[harmonic transition-state theory on RPBE//rev-vdW-DF2] Al(C2H5)2* → Al(C2H5)* + C2H5* step on Al-terminated D0₂₃ ZrAl3(110) (remark: no saddle, as the path falls straight to the products; a reactant or product has no intact minimum): log10 of the backward rate constant in site⁻¹ s⁻¹ at 300 °C and unit coverages = 9.5
[rev-vdW-DF2//r²SCAN+rVV10] 4H-SiC(000-1) (top C atoms each bonded to one H) after replacing 1.0 H/nm² with I, 0.98 nm^2 surface supercell (remark: on the hexagonally stacked one of this polytype's two terraces; r2SCAN+rVV10 missed its lab check on level shifts): vacuum level offset between the modified and unmodified surfaces (modified minus unmodified), referenced to the bulk-like region of the slab = 0.44 eV
[r²SCAN+rVV10] AlN(0001) with F at three quarters of a monolayer relative to top Al, after HF adsorption of 4.0 per nm², 1.00 nm^2 surface supercell (remark: a rebuilt layer, which a real surface needn't reach; the polar slab has an unscreened field): average Bader charge, before surface modification, on surface Al atoms that receive 1 added F = 2.52 e, mean QTAIM (Bader) atomic charge of surface Al in the modified surface, 1 added F attached = 2.54 e, average backbond length to N before the modification for surface Al bound to 1 of the added F (intact backbonds only) = 1.905 Å, average backbond length to N after the modification for surface Al bound to 1 of the added F (intact backbonds only) = 1.873 Å
[hybrid DFT (HSE06)] orthorhombic HfO2 (Pca21), lanthanum-on-hafnium substitution: La dopant offset from the lattice site at q = +1 = 0.19 Å
[DFT (r2SCAN)] rhombohedral LaAlO3 (R-3c), vacancy of Al, net spin 2 μB at charge +1 and 1 μB at charge 0, in a metastable form at charge 0 (remark: the same atoms are lower as another defect; from an extrapolated curve; such values missed their lab check): relaxation energy in charge state +1, from the equilibrium geometry of charge state 0 = 0.76 eV, S (q = +1, from the q = 0 geometry) = 29
[LAK on r²SCAN geometries] amorphous In-Ga-Zn-O (In:Ga:Zn = 10:1:1), In atom (bonded to 5 O; 3.73 Å from the defect) at interstitial H (charge +1; as a hydroxyl; nearest metals In at 2.5 Å, In at 2.6 Å, In at 2.6 Å, In at 2.7 Å and In at 3.2 Å) (remark: such values missed their lab check, which had only other elements; a learned potential made the glass): C_Q (e²qQ/h) of ¹¹⁵In = 235 MHz
[binary-encounter-Bethe (BEB) theory on G0W0 levels//ωB97X-D3(BJ)] gaseous GaMeCl, name: chloro(methyl)gallium (remark: not checked against measurements): incident electron energy at maximum ionization cross section = 69 eV
[ωB97M-V//ωB97X-D3(BJ)] gas-phase dissociative ionization e⁻ + P(NHMe)3 → P(NHMe)2 + NHMe⁺ (rearranged) + 2 e⁻ (remark: not checked against measurements): thermodynamic threshold (T = 0 K) = 9.24 eV
[r²SCAN on HSE06 geometries] C (Fd-3m), W on C's site, charge 0, spin 1, about Td symmetry, nucleus: C with 4 C at 1.54 Å, 3.57 Å from the atom with the most spin, mean of 6 alike: net spin within the atom's Voronoi cell = 0.000 electrons
[rev-vdW-DF2] reaction Al(acac)I2* → AlI2* + acac* on Al/Cu-terminated θ-CuAl2(101), acac: acetylacetonate (remark: this method puts whole depositions too far uphill): ΔrE for separately adsorbed species = 0.10 eV
[hybrid DFT (HSE06)] HfZrO4 (Pc), N on O's site next to Y on Zr's site, polar orthorhombic phase, Hf and Zr in alternate (001) planes, charge +1, spin 1/2, on the O site with 2 Hf and 1 Zr at a mean 2.11 Å, about C1 symmetry, nucleus: O with 2 Zr at 2.04 to 2.12 Å and 1 Hf at 2.20 Å, 2.61 Å from the atom with the most spin: Fermi contact hyperfine coupling a_iso of ¹⁷O = -6.35 MHz, anisotropic part b of the ¹⁷O hyperfine interaction (A∥ = a_iso + 2b) = -4.75 MHz, ¹⁷O quadrupole coupling constant = 1.46 MHz, EFG asymmetry parameter η = 0.66, net spin within the atom's Voronoi cell = 0.027 electrons, Ns↑ − Ns↓ in the atom's PAW sphere = 0.001 electrons
[r²SCAN+rVV10] fluorinated (110) surface of rutile SnO2 bearing 9.3 F atoms per nm², reaction Sn* + 4 F* + 2 CH3SH(g) → Sn vacancy + SnF2(SCH3)2(g) + 2 HF(g) at a top Sn atom (originally bonded to 5 O and 1 F), 1.29 nm^2 surface supercell (remark: this method missed its lab check on which materials etch; sensitive to the slab's thickness): overall reaction energy, normalised to the number of atoms removed = 5.43 eV